Calculated properties

| crystal | space group | case | functional | remark | result |
|---|---|---|---|---|---|
| Re at the Σ17 (530)[001] symmetric tilt boundary in bcc Mo | - | area per solute atom of 0.87 nm² | DFT (PBEsol) | the same calculation in r2SCAN missed its lab check | minimum segregation energy over all sites, relative to a substitutional site in bulk Mo (negative if bound) -0.31 eV |
| pristine Ru(0001) | - | reaction [C4H9S]* + Ru(cymene)(chd) → [C4H9S]Ru(cymene)* + chd (Ru(cymene)(chd) = (1,3-cyclohexadiene)(p-cymene)ruthenium) at a full inhibitor layer of butanethiol (bound by BuSH → C4H9S* + ½ H2; 5.7 per nm²), less one molecule per cell,, lateral cell area 1.57 nm², under 10 Pa of gas | transition-state theory on r2SCAN+rVV10 | not checked against measurements; from a constrained structure, not a true saddle; its electronic state is in doubt; the final products' energy is unknown; with estimated vibrations | log10 of the net turnover frequency in s⁻¹ at 150 °C, neglecting competing reactions -50.1; log10 of the net turnover frequency in s⁻¹ at 250 °C, neglecting competing reactions -41.1; log10 of the net turnover frequency in s⁻¹ at 350 °C, neglecting competing reactions -34.9 |
| the aqueous cleavage of the Si-O bond of Si(OH)2F-OSiH3 (a cluster model of SiO2) by HO2⁻ (keeping its O-O bond) | - | 3 further explicit waters, etchant at 1 mol/L, associative path | ωB97M-V/SMD//B3LYP-D4 | this method missed its lab check | gas-phase electronic component of the free-energy barrier at 25 °C 61.9 kJ/mol; implicit-solvent correction to the activation free energy at 25 °C -2.1 kJ/mol; ZPE contribution to ΔG‡ at 25 °C -2.4 kJ/mol; thermal enthalpy term in the activation free energy at 25 °C -4.7 kJ/mol; entropy correction (-TΔS) to the Gibbs activation energy at 25 °C 13.4 kJ/mol |
| Ta adatom on suspended single-layer 1H-MoS<sub>2</sub> with a single Nb_Mo substitution | - | - | RPBE on r2SCAN+rVV10 geometries | not checked against measurements; assumes that the spin changes freely; a lower state that displaces an atom of the sheet isn't counted | activation energy for penetration of the sheet from its lowest-energy site 2.46 eV |
| the gas-phase reaction CrCp2 + NH3 → CrCp(NH2) + CpH | - | - | ωB97M-V//PBE0-D3(BJ) | not checked against measurements; unsure, as CCSD(T) disagrees; a ground state's spin is unsure; the products need a change of spin; the barrier from the reactants' complex may be much higher | one-step activation enthalpy at 298 K relative to the separated reactants 180.1 kJ/mol; one-step Gibbs free energy barrier at 298 K and 1 bar relative to the separated reactants 227 kJ/mol; one-step Gibbs free energy barrier at 500 K and 1 bar relative to the separated reactants 258 kJ/mol; one-step Gibbs free energy barrier at 700 K and 1 bar relative to the separated reactants 288 kJ/mol |
| a-Al<sub>2</sub>O<sub>3</sub> slab with 7.2 surface OH per nm² | - | reaction O-H* + MoO2Cl2 → O-MoO2Cl* + HCl at a full inhibitor layer of butylamine (bound by BuNH2 + OH* → C4H10N* + H2O; 3.6 per nm²), lateral cell area 1.11 nm², under 10 Pa of gas | transition-state theory on ωB97M-V//r2SCAN+rVV10 | not checked against measurements; an unconfirmed saddle; one patch of a glass that a learned potential made; the slab has a lower form; with estimated vibrations | activation energy for reaction out of the adsorbed state from the Arrhenius equation at 400 °C 0.86 eV; log10[k(400 °C)/s⁻¹] for the adsorbed precursor state reacting 6.8; log10 of the rate constant of the reverse reaction in s⁻¹ at 400 °C 10.5; base-10 logarithm of the reactive sticking coefficient, 400 °C -3.4 |
| non-crystalline Ga<sub>2</sub>O<sub>3</sub> | - | O atom (bonded to 3 Ga; 2.32 Å from the defect) at an O vacancy holding one H (charge +1; as H on metal; the missing O was bonded to 3 Ga; nearest metals Ga at 1.7 Å, Ga at 1.8 Å, Ga at 2.4 Å, Ga at 3.0 Å and Ga at 3.1 Å) | DFT (r2SCAN) | not checked against measurements; a learned potential made the glass; includes a lasting rearrangement of the glass; without the cell's charged background, about 0.2 eV higher per unit of positive charge; with the core hole its sign may differ | initial-state O 1s core-level shift (CLS) from the mean O binding energy in the defect-free film -0.08 eV; initial-state oxygen 1s core-electron binding energy minus that of the same atom without the defect 0.55 eV |
| 180° (010) wall between ferroelectric domains of Pca21 orthorhombic HfO<sub>2</sub> | - | tetragonal pattern retained, polar layers in registry, ε<sub>a</sub> = 0% and ε<sub>b</sub> = -1.5% normal to the polar axis | HSE06 on r2SCAN+rVV10 geometries | not checked against measurements | calculated energy band gap (of a single domain, on the supercell's k-mesh) 6.13 eV; calculated energy band gap (with the walls, on the supercell's k-mesh) 6.02 eV; valence band maximum relative to that of a single domain 0.14 eV; E<sub>c</sub> − E<sub>c</sub>(single domain) 0.03 eV |
| (31-43) twin boundary of WC-structured TaN | - | - | DFT (r2SCAN) | a lower structure may exist | largest interstitial void radius, measured to the nearest nucleus 2.43 Å |
| CpH adsorbed on Rh(211) | - | - | RPBE//rev-vdW-DF2 | the same calculation in rev-vdW-DF2 missed its lab check | E<sub>ads</sub> (negative if bound) -1.53 eV; energy of formation from CH<sub>4</sub>(g) and H<sub>2</sub>(g) 4.97 eV |
| cubic indium sesquioxide | - | Mg substitutional on In, In site with C2 symmetry, charge state +1 | hybrid DFT (HSE06) | - | on-site spring constant k<sub>min</sub> of magnesium in the most compliant direction 7.4 eV/Å²; on-site IFC of Mg (intermediate axis) 11.3 eV/Å²; on-site force constant of Mg along the stiffest direction 12.2 eV/Å² |
| amorphous In-Ga oxide (In:Ga = 1:5) | - | O atom (neighbours Ga at 1.87 Å (which has 3 O), Ga at 1.88 Å (5 O), Ga at 1.94 Å (5 O); 3.18 Å from the defect) at an O vacancy (charge +1; the missing O was bonded to 1 In and 3 Ga; nearest metals Ga at 1.9 Å, Ga at 2.2 Å, Ga at 2.3 Å, In at 2.5 Å and Ga at 3.4 Å) | HSE06 on r2SCAN geometries | a learned potential made the glass; this form is never the stable one in HSE06 | spin-up minus spin-down s-electron count in the atomic PAW sphere 0.009 electrons; p component of the local spin magnetization in the PAW sphere 0.037 electrons |
| Si2N2O | Cmc21 | vacancy of Si next to interstitial H, charge -2, spin 1/2, about C1 symmetry, nucleus: O with 2 Si at 1.62 to 1.63 Å, 2.7 Å from the atom with the most spin | PBEsol on HSE06 geometries | - | ¹⁷O A<sub>iso</sub> -1.72 MHz; anisotropic ¹⁷O hyperfine coupling constant b (A∥ = a + 2b) -1.71 MHz; ¹⁷O quadrupole coupling constant -4.94 MHz; local spin population from Voronoi analysis 0.009 electrons |
| pristine Cu(111) | - | reaction CH3S* + H2O → MeSH + OH* at a full inhibitor layer of methanethiol (bound by MeSH → CH3S* + ½ H2; 6.1 per nm²), lateral cell area 1.48 nm², under 10 Pa of gas | transition-state theory on optB88-vdW//r2SCAN+rVV10 | r2SCAN+rVV10 missed its lab check on layers' densities and losses; a higher saddle may lie on the way; a lower path may exist | log10 of the net turnover frequency in s⁻¹ at 150 °C, neglecting competing reactions -6.3; log10 of the net turnover frequency in s⁻¹ at 250 °C, neglecting competing reactions -5.0; log10 of the net turnover frequency in s⁻¹ at 350 °C, neglecting competing reactions -4.1; log10 of the net turnover frequency in s⁻¹ at 450 °C, neglecting competing reactions -3.4 |
| scandium trialuminide (Al<sub>3</sub>Sc) | Pm-3m | W substitutional on Al | RPBE on r2SCAN geometries | not checked against measurements | W impurity formation energy, referenced to bulk W and bulk Al 1.22 eV |
| wurtzite AlN with Be on 25% of the cation sites and Sn on 25% of the cation sites | - | stress-free, one quasi-random Al24Be12Sn12N48 cell, single domain | DFT-LDA | the same calculation in r2SCAN+rVV10 missed its lab check | piezoelectric charge coefficient (d33) 7.8 pm/V; piezoelectric charge coefficient (d31) -3.5 pm/V; piezoelectric charge coefficient (d15) -3.5 pm/V; effective d33,f of a film clamped by its substrate, along c 5.37 pm/V |
| N on O's site in amorphous In-Zn oxide (In:Zn = 5:1) | - | at an O site originally bonded to Zn at 1.86 Å, Zn at 1.98 Å, In at 2.04 Å | DFT (r2SCAN) | a learned potential made the glass; not checked against measurements, and a related check on crystals missed; a single hole may be bound too weakly; one site in one model | E<sub>CBM</sub> - E(0/+) 0.38 eV; E(0/+) - E<sub>VBM</sub> 0.51 eV |
| reaction Ti(CH3NCH2)(N(CH3)2)* → Ti(N(CH3)2)* + CH3NCH2* on Al-terminated Al3Ti(110) | - | - | harmonic transition-state theory on rev-vdW-DF2 | this method missed its lab check on barriers; the program warned about an electronic state | log10 of the forward rate coefficient in s⁻¹ at 200 °C -4.6; log10 of the forward rate coefficient in s⁻¹ at 300 °C -1.5; log10 of the forward rate coefficient in s⁻¹ at 400 °C 0.6; log10 of the site-normalized backward rate constant in s⁻¹ at unit coverages, 300 °C 9.9 |
| silicon (Si) | - | Li substitutional, -1 charge state with 2 unpaired e⁻ | hybrid DFT (HSE06) | rough, as its electronic state depends on the k-points; rough, as an atom is too loosely held to be harmonic | on-site spring constant k<sub>min</sub> of lithium in the most compliant direction 3.2 eV/Å²; on-site IFC of Li (intermediate axis) 3.2 eV/Å²; on-site force constant of Li along the stiffest direction 6.3 eV/Å² |
| amorphous InGaZnO4 of low density (5.53 g/cm³) | - | O vacancy (charge +1; the missing O was bonded to 3 In and 1 Ga; nearest metals In at 1.8 Å, Ga at 2.0 Å, In at 2.5 Å, In at 2.6 Å and Zn at 3.2 Å) | LAK on r2SCAN geometries | not checked against measurements; a learned potential made the glass; this form is never the stable one in HSE06 | In, Ga and H hyperfine-induced ESR width (SD of the full spectrum about its centre) 187.0 mT; overall ESR hyperfine broadening from In, Ga and H nuclei (standard deviation σ, single dominant nucleus excluded) 29.1 mT; fractional spin participation ratio in a supercell of approximately 170 atoms 0.057 |
| a-SiO<sub>2</sub> slab with 4.1 surface OH per nm² | - | reaction O-H* + Mo(NtBu)2(NMe2)2 → O-Mo(NtBu)2(NMe2)* + HNMe2 (Mo(NtBu)2(NMe2)2 = bis(tert-butylimido)bis(dimethylamido)molybdenum) at a full inhibitor layer of trimethoxy(propyl)silane (bound by Si(nPr)(OMe)3 + H* → SiC5H13O2* + CH4O; 2.8 per nm²), less one molecule per cell,, lateral cell area 1.45 nm², under 10 Pa of gas | transition-state theory on r2SCAN+rVV10 | not checked against measurements; one patch of a glass that a learned potential made; the slab has a lower form; with estimated vibrations | activation energy for reaction out of the adsorbed state from the Arrhenius equation at 250 °C 0.79 eV; log10 of the prefactor of the reaction from the adsorbed state in s⁻¹ at 250 °C 9.9; log10[k(250 °C)/s⁻¹] for the adsorbed precursor state reacting 2.4; log10 of the rate constant of the reverse reaction in s⁻¹ at 250 °C 7.1; Arrhenius activation energy for product desorption into the gas phase at 250 °C 1.00 eV; base-10 logarithm of the Arrhenius A factor for release of the gaseous product from the surface, in s⁻¹, at 250 °C 19.6 |
| aqueous cleavage of the Ge-S bond of Ge(OH)3-SGeH3 (a cluster model of sulfur-passivated germanium) by HF with H3O⁺ | - | associative reaction path, 1 M etchant as a preformed complex, 3 added explicit waters | ωB97M-V/SMD//B3LYP-D4 | this method missed its lab check | relative Gibbs energy of the pre-reactive complex (25 °C, separated reactants as zero) 19.9 kJ/mol; relative Gibbs energy of intermediate 1 (adduct, 25 °C, separated reactants = 0) 45.4 kJ/mol; relative free energy of the second transition structure (H transfer) at 25 °C, with the sum of the isolated reactants set to zero 69.3 kJ/mol; relative free energy at 25 °C of the adduct formed as the second intermediate, with the sum of the isolated reactants set to zero 48.5 kJ/mol; relative Gibbs energy of the post-reaction complex (25 °C, separated reactants as zero) 36.0 kJ/mol |
| a free-standing (001) film of 6 cation layers cut from polar orthorhombic (Pca21) ZrO2 | - | polar axis c, with 3 H2O taken up on each face per 27 Å² cell, faces named by its polarization as cut | LDA on r2SCAN+rVV10 geometries | the same calculation in r2SCAN+rVV10 missed its lab check; the film left that phase as it relaxed, and what it became depends on the search; rough, as the bare film leaves this phase | adsorption energy per H<sub>2</sub>O relative to the bare film (negative if favorable) -1.690 eV |
| OH(ads) on clean Pt(111) | - | adsorbed without dissociation, 0.94/nm² | RPBE | - | d<sub>min</sub>(O_ads-Pt_surf) 2.18 Å |
| tantalum metal (Ta) | Im-3m | Ca_Ta at the (112) CTB, after shear displacement parallel to the boundary plane, starting from the ideal structure | RPBE on r2SCAN geometries | not checked against measurements; the reference site may not be converged | segregation energy at the site closest to the fault plane (negative = bound) -0.227 eV |
| an isolated pair of neutral Pd and Au atoms | - | lowest electronic state found, classical scattering by the repulsive part of the potential, Au striking Pd at rest, by laboratory energy | scalar-relativistic r2SCAN | not checked against measurements | S<sub>n</sub> at 285 eV 705 eV Å²; S<sub>n</sub> at 855 eV 1390 eV Å²; S<sub>n</sub> at 2851 eV 2700 eV Å²; S<sub>n</sub> at 8553 eV 4590 eV Å² |
| clean Si<sub>0.5</sub>Ge<sub>0.5</sub>(100)-p(2×2) with buckled dimers | - | surface Si atom (bonded to Si and 2 Ge, and to C of the adsorbate; 0.5 Å below the adsorbate-free surface's top heavy atom) beside reacted AlMe3 (split into C2H6Al (on Ge and Si) and CH3 (on Si)), areal coverage of 0.82 per square nanometer | PBEsol ΔSCF on r2SCAN+rVV10 geometries | its lab check passed, but had no case like this; one random arrangement of the alloy; other products may be lower | BE(Si 2p3/2) relative to E<sub>vac</sub> of the surface prior to adsorption (single-line experimental calibration) 104.78 eV; silicon 2p3/2 core-electron binding energy shift (ΔCEBE) from the same level in the substrate 0.49 eV |
| the reaction Ni(acac)* → Ni(CH3C(O)CC(CH3)O)* + H* on Al/Ni-terminated NiAl(110) | - | acac: acetylacetonate | r2SCAN+rVV10//rev-vdW-DF2 | the same calculation in rev-vdW-DF2 missed its lab check; the barrier may be too low, as DFT didn't follow the whole path | E<sub>TS</sub> − E<sub>IS</sub>, with the adsorbed reactant as initial state 1.26 eV |
| gas-phase EI fragmentation NbOCl<sub>3</sub> + e⁻ → [NbOCl<sub>2</sub>]⁺ + Cl + 2e⁻ | - | - | ωB97M-V//ωB97X-D3(BJ) | not checked against measurements | thermochemical reaction threshold ΔE(0 K) 13.13 eV |
| aluminum nitride (AlN) | - | Pb substitutional on Al, in the q = -1 charge state | r2SCAN + T-matrix | not checked against measurements; the defect's scattering is probably a little low; a weak resonance can come from the cell's size | phonon frequency at the scattering resonance 2.3 THz |
| W-site Ti paired with a neighbouring S vacancy in free-standing ML 2H-WS<sub>2</sub> | - | - | dielectric-dependent range-separated hybrid r2SCAN | depends on the cell's size; such values missed their lab check | E(0/+) - E<sub>VBM</sub> 0.23 eV; E<sub>CBM</sub> - E(0/+) 2.70 eV; defect level ε(+1/0) with respect to the vacuum level -6.20 eV |
| the gas-phase dissociative ionization e⁻ + Al(vinyl)3 → Al(vinyl)2 + C2H3⁺ + 2 e⁻ | - | - | CCSD(T)//ωB97X-D3(BJ) | not checked against measurements | thermochemical reaction threshold ΔE(0 K) 12.59 eV |